Calculated properties

At the TPSS level, Ta4ReWMn2 [Pmm2, #25] (remark: doubtful: it includes the strain energy of another functional's geometry) shows an enthalpy of mixing ΔH_mix from the Pmma end members Ta2WMn and Ta2ReMn of -0.723 meV atom⁻¹.